| crystal | system | method | remark | Cl 2p3/2 binding energy (referenced to the vacuum level of the adsorbate-free surface, calibrated to one measured line) [eV] |
|---|---|---|---|---|
| fluorinated monoclinic HfO₂(001) surface with 7.6 bridging F atoms per nm² | Cl atom (in Cl3Si; bonded to Si; one of 2 alike) of reacted SiCl4 (split into Cl3Si (on Hf and O) and Cl (on Hf)), coverage = 0.95/nm2 | r2SCAN ΔSCF on r2SCAN+rVV10 geometries | its lab check passed, but had no case like this; one of several forms of this termination; the surface is metastable, as it has a lower form; other products may be lower | 205.62 |